First-principles data

Calculations on AuSn2Sb (R-3m) (+1% biaxial strain in the (0001) plane) with HSE yield a N(E) within ~0.2 eV of EF of 0.402 states/eV per atom, an average vF of 10.72 10⁵ m/s, a strain energy Es of 0.961 meV/atom and a ⟨σ∥⟩ (tension positive) of 0.565 GPa. With GGA-PBEsol, we obtain for GaAsO4 (gallium(III) arsenate) (I-4) an electron effective mass of 0.52 m₀. Calculations on Ag3TlTiS4 (P-43m) with GGA-PBEsol yield a direction-averaged hole mass mh (harmonic mean) of 0.681 m₀, a G_Hill of 7.38 GPa, a Hill Young's modulus EH of 20.96 GPa, an elastic stiffness constant C11 of 68.25 GPa, an elastic stiffness constant C12 of 31.61 GPa and an elastic stiffness constant C44 of 3.58 GPa. With PBEsol0, we obtain for B20 CoSi (P213) a calculated lowest direct bandgap of 0.394 eV. With r²SCAN, we obtain for Ag2Al3 (I4/mmm) (constrained to the Ru2Al3 lattice) a ρ0λ along c of 9.038 10⁻¹⁶ Ω m². Calculations on ScInY2N4 (C2/m) with HLE17 yield a direction-averaged hole mass mh (harmonic mean) of 0.712 m₀. Calculations on RuPt (P4/mmm) (+3.6% shear strain between [100] and [001]) with LDA yield a calculated E_gap of 0.0 eV. Calculations on LaPtAl3 (I4mm) (constrained to the SrPtAl3 lattice) with TPSS yield a N(E) within ~0.2 eV of EF of 0.518 states/eV per atom. Calculations on Mg2ZrS4 (C2/m) with LDA yield a formation energy from the elements of -1.5 eV/atom. Calculations on Mg2CdZn2S5 (I-4m2) with r²SCAN yield a V/N of 22 Å3/atom. With LDA, we obtain for SrCaAu2 (Fm-3m) a formation energy from the elements of -0.7 eV/atom. With GGA-PBEsol, we obtain for tetragonal yttrium oxide fluoride a wavenumber of the lowest-lying optical phonon at the Brillouin zone centre (negative if imaginary) of 131.2 cm-1, a mean high-frequency relative permittivity of 3.454, a polarization-averaged long-wavelength refractive index of 1.858 and a signed birefringence (nε − nω) of -0.132. Measurements on it find a refractive index of 1.728 (tetragonal, at 589 nm, middle principal value). With HSEsol+SOC, we obtain for B19 MoIr (Pmma) (+2% (001) biaxial strain, out-of-plane dimension fixed) a calculated E_gap of 0.0 eV. Experiment gives unstrained MoIr (Pmma) a band gap of 0 eV (a metal, no gap). With HSE, we obtain for Ge3Si7 (Imm2) (+1% axial strain along [010] at fixed cross-section) a calculated E_gap of 1.0 eV. In experiments on Si0.70Ge0.30 (alloy, amorphous), the optical gap is 1.5 eV (film, hydrogenated amorphous alloy). Calculations on YRuCu (Imma) with GGA-PBEsol yield a θD from the mean sound velocity of 323.1 K. With BEEF-vdW, we obtain for TaCu2 (I4/mmm) (remark: without LO-TO splitting) a highest-frequency Γ mode without LO–TO splitting of 212 cm-1. With HSE, we obtain for RbLiTeCl6 (P312) a V/N of 32 Å3/atom. With r²SCAN, we obtain for Hf8CuRuRh2 (I4/mmm) (remark: doubtful: two programs disagree under PBEsol) a unit-cell parameter c of 21.16 Å. With PET-OMAD-S (machine-learned potential), we obtain for Mg2BeHgZn2Te4S2 (P1) a formation energy from the elements of -0.6 eV/atom. With r2SCAN+D4, we obtain for SrLu2O4 (strontium lutetium oxide) (Fd-3m) a mean high-frequency relative permittivity of 3.603, a polarization-averaged long-wavelength refractive index of 1.898 and a signed birefringence (nε − nω) of 0.000. Calculations on PbSi5C6 (C222) with GGA-PBEsol (remark: without LO-TO splitting) yield a highest-frequency Γ mode without LO–TO splitting of 822 cm-1. With r²SCAN, we obtain for Ca3AgSn2 (P4/mmm) a formation energy from the elements of -0.6 eV/atom. Calculations on Na2SrPbBr6 (R3) with r2SCAN+SOC yield a calculated E_gap of 3.5 eV. With r²SCAN, we obtain for Cd2HgSnS4 (Pmm2) (remark: doubtful) an electron effective mass of 0.53 m₀. With optPBE-vdW, we obtain for La2PSe (P4/mmm) (constrained to the La2AsSe lattice) a N(E) within ~0.2 eV of EF of 0.445 states/eV per atom, an average vF of 5.867 10⁵ m/s, an isotropically averaged Drude plasma energy of 3.817 eV, a Drude ħω_p (ab-plane component) of 3.807 eV, a Drude plasma energy ħω_p along the c axis of 3.837 eV and an orientationally averaged ρλ figure of merit of 21.21 10⁻¹⁶ Ω m². With r²SCAN, we obtain for HfSnGe2O8 (Cm) a calculated E_gap of 3.1 eV. Calculations on VRu5 (Cmmm) (constrained to the VNi5 lattice) with HSE yield a calculated E_gap of 0.0 eV. Calculations on Mg6Al2N (Fm-3m) with r2SCAN+SOC yield a N(E) within ~0.2 eV of EF of 0.414 states/eV per atom. Calculations on K4CdAs2 (R-3m) (at 4 GPa) with r²SCAN yield an electron effective mass of 0.27 m₀. Calculations on Ca3Hf2ZrO9 (Cmmm) with GGA-PBEsol yield an electron effective mass of 0.52 m₀. With GGA-PBEsol, we obtain for Si3C (Imm2) ((001) in-plane biaxial strain of -1.5%) a wavenumber of the lowest-lying optical phonon at the Brillouin zone centre (negative if imaginary) of 63.03 cm-1. With rSCAN, we obtain for WRh3 (P63/mmc) a N(E) within ~0.2 eV of EF of 0.750 states/eV per atom.